When SnPb₆GeSe₈ (Cm, No. 8) is calculated with rVV10, the bulk elastic modulus is 27 GPa.
When Ti2AlC MAX phase (P63/mmc) is calculated with vdW-DF3-opt2, the near-Fermi-level density of states (DOS, window half-width ≈ 0.4 eV) is 0.399 states/eV per atom.
When a neutral Sn vacancy in Ti₂Ni₂Sn (P4₂/mnm, No. 136) (simulation box of 40 atoms) is calculated with PBEsol, the near-Fermi-level density of states (DOS, window half-width ≈ 0.4 eV) is 0.724 states/eV per atom.
When CoPtNi2Al2 (P4mm) is calculated with SOGGA, the magnetic moment is 0.2 μB per atom.
When the (11-20) surface of SrLaZn2Si2 (P-3m1) (4.2 Å film) is calculated with WC, the near-Fermi-level density of states (DOS, window half-width ≈ 0.2 eV) is 0.942 states/eV per atom.
When Sr3CaAg4 (P4/mmm) is calculated with SCAN+rVV10, the near-Fermi-level density of states (DOS, window half-width ≈ 0.4 eV) is 0.674 states/eV per atom.
We ran r2SCAN on AuNbS₃ (Cmcm, No. 63) and found that its unit-cell edge length a is 3.395 Å, its unit-cell edge length b is 14.36 Å and its c lattice constant is 7.651 Å.
We ran LDA on Rb2CdF2Cl2 (I4/mmm) (remark: doubtful: it includes the strain energy of another functional's geometry) and found that its formation energy is -2.4 eV per atom.
When a neutral Y vacancy in Y₃GaN (Pm3̄m, No. 221) (simulation box of 40 atoms) is calculated with HISS, the near-Fermi-level density of states (DOS, window half-width ≈ 0.4 eV) is 0.292 states/eV per atom.
When a (0001) slab of Ta₅W₂ (R3̄m, No. 166) (19.5-Å-thick slab) is calculated with PBEsol, the near-Fermi-level density of states (DOS, window half-width ≈ 0.2 eV) is 1.049 states/eV per atom.
When P substituting for S (site 1 of 3) in LiBa2AlS4 (P21/m) (1 in 16) is calculated with HSE06 (remark: doubtful: it includes the strain energy of another functional's geometry), the ΔE_sub is 2.9 eV.
When a (100) slab of Zr₂Sn (Pnma, No. 62) (11.8-Å-thick slab) is calculated with HSE06, the E_vac − EF is 3.6 eV.
When Ba₃Cd₄Au₄ (Immm, No. 71) is calculated with LDA (remark: doubtful: it includes the strain energy of another functional's geometry), the formation energy is -0.5 eV per atom.
When a neutral Ti vacancy (site 3 of 3) in ZrTi₅C₆ (P3̄m1, No. 164) (pure-element reservoirs, 48-atom supercell) is calculated with LDA (remark: doubtful: it includes the strain energy of another functional's geometry), the formation enthalpy is 9.8 eV.
We ran vdW-DF2 on a (112̄0) slab of Rh₃NiAl₆ (P3m1, No. 156) (8.2-Å-thick slab) (remark: doubtful: it includes the strain energy of another functional's geometry) and found that its surface formation energy is 1.2 J m⁻².
We ran vdW-DF3-opt1 on a (112̄0) slab of MoN₂ (P6̄m2, No. 187) (11.5-Å-thick slab) (remark: doubtful: it includes the strain energy of another functional's geometry) and found that its surface formation energy is 3.5 J m⁻².